Computed values

Q: What does DFT-HSE06 give for Zn3Sb2O6 (P21/c, no. 14) (remark: doubtful: it includes the strain energy of another functional's geometry)?
A: The formation energy from the elements is -1.42 eV atom⁻¹.

Q: What does PET-OMat-S (machine-learned potential) give for the palladium zinc antimonide Pd8Zn2Sb (C2/m, no. 12)?
A: The formation energy from the elements is -0.39 eV atom⁻¹.